Relaxed structures from a DFT study of the reaction Ru(dmbd)(CO)3* → Ru(CO)3* + dmbd* on Ru(10-15) precovered with 5.9 NH per nm²

They can include metastable forms and reference structures, such as a clean host or a free molecule. Learned potentials proposed many of the starting structures, and made any amorphous part.

A slab (H10N10Ru100), relaxed in rev-vdW-DF2 with the first 50 atoms held:
120
Lattice="14.2115 0 0 -6.4626 11.9131 0 0 0 27.5" pbc="T T F"
Ru 7.378 0.919 6
Ru 6.086 3.302 6
Ru 4.793 5.684 6
Ru 3.501 8.067 6
Ru 2.208 10.449 6
Ru 0.273 0.148 6.134
Ru -1.02 2.53 6.134
Ru -2.312 4.913 6.134
Ru -3.605 7.296 6.134
Ru -4.897 9.678 6.134
Ru 4.793 1.058 6.804
Ru 3.501 3.441 6.804
Ru 2.208 5.824 6.804
Ru 0.916 8.206 6.804
Ru -0.377 10.589 6.804
Ru 11.899 0.288 6.937
Ru 10.607 2.67 6.937
Ru 9.314 5.053 6.937
Ru 8.022 7.435 6.937
Ru 6.729 9.818 6.937
Ru 2.208 1.198 7.607
Ru 0.916 3.581 7.607
Ru -0.377 5.963 7.607
Ru -1.669 8.346 7.607
Ru -2.962 10.728 7.607
Ru 9.314 0.427 7.741
Ru 8.022 2.81 7.741
Ru 6.729 5.192 7.741
Ru 5.437 7.575 7.741
Ru 4.144 9.958 7.741
Ru -0.377 1.338 8.41
Ru -1.669 3.72 8.41
Ru -2.962 6.103 8.41
Ru -4.254 8.485 8.41
Ru -5.547 10.868 8.41
Ru 6.729 0.567 8.544
Ru 5.437 2.949 8.544
Ru 4.144 5.332 8.544
Ru 2.852 7.714 8.544
Ru 1.559 10.097 8.544
Ru 11.25 1.477 9.214
Ru 9.957 3.86 9.214
Ru 8.665 6.242 9.214
Ru 7.372 8.625 9.214
Ru 6.08 11.008 9.214
Ru 4.144 0.706 9.348
Ru 2.852 3.089 9.348
Ru 1.559 5.471 9.348
Ru 0.267 7.854 9.348
Ru -1.026 10.237 9.348
Ru 8.681 1.604 10.012
Ru 7.387 4.007 10.012
Ru 6.089 6.383 10.005
Ru 4.798 8.784 10.013
Ru 3.493 11.152 9.988
Ru 1.551 0.836 10.122
Ru 0.273 3.234 10.125
Ru -1.033 5.615 10.106
Ru -2.32 7.993 10.104
Ru -3.609 10.371 10.111
Ru 6.056 1.762 10.786
Ru 4.782 4.139 10.79
Ru 3.488 6.517 10.791
Ru 2.2 8.902 10.8
Ru 0.918 11.293 10.795
Ru 13.193 0.998 10.93
Ru 11.9 3.353 10.9
Ru 10.575 5.746 10.934
Ru 9.296 8.125 10.915
Ru 7.98 10.493 10.944
Ru 3.416 1.863 11.577
Ru 2.183 4.271 11.63
Ru 0.847 6.614 11.582
Ru -0.42 9.014 11.609
Ru -1.728 11.414 11.623
Ru 7.987 5.869 11.737
Ru 6.693 8.243 11.746
Ru 9.269 3.477 11.808
Ru 5.472 10.626 11.795
Ru 10.624 1.144 11.885
Ru -1.724 6.835 12.31
Ru -2.974 9.127 12.312
Ru 0.973 2.068 12.362
Ru 6.738 3.668 12.444
Ru -0.37 4.495 12.367
Ru 4.173 8.378 12.449
Ru -4.212 11.545 12.374
Ru 7.854 1.301 12.548
Ru 5.358 5.997 12.561
Ru 2.771 10.699 12.637
Ru 11.278 4.584 13.101
Ru 9.976 6.988 13.073
Ru 8.705 9.273 13.128
N 4.443 11.559 13.228
Ru 7.457 11.754 13.206
Ru 5.446 1.398 13.314
Ru 12.592 2.307 13.283
Ru 4.177 3.852 13.329
Ru 2.925 6.17 13.329
Ru 1.549 8.572 13.314
N 10.435 2.62 13.355
Ru 0.341 10.992 13.351
N 0.047 1.597 14.089
N -1.265 4.146 14.14
N -5.112 10.962 14.085
H 4.734 11.714 14.201
H 9.997 2.37 14.25
N 7.033 0.805 14.363
N 4.526 5.536 14.372
N 1.867 10.21 14.394
N 4.689 2.553 14.669
N 2.142 7.318 14.671
H 0.459 1.85 14.996
H -4.707 11.153 15.01
H -0.9 4.398 15.066
H 7.342 0.954 15.331
H 4.836 5.705 15.335
H 2.173 10.389 15.358
H 5.181 2.789 15.543
H 2.617 7.598 15.541
